DFT results

When the reaction [C2HN3]H* + RuO4 → [C2HN3]ORuO2(OH)* at a full inhibitor layer of 1,2,4-triazole (bound by triazole + OH* → C2H2N3* + H2O; 3.4 per nm²) on a-SiO$_{2}$ with an OH site density of 4.1 sites/nm² (1.45 nm² cell) is calculated with r2SCAN+rVV10 (remark: one patch of a glass that a learned potential made; the slab has a lower form), the reacting H-O distance at the transition state is 1.52 Å, the reacting C-O distance at the transition state is 1.68 Å and the reacting C-H distance at the transition state is 1.18 Å.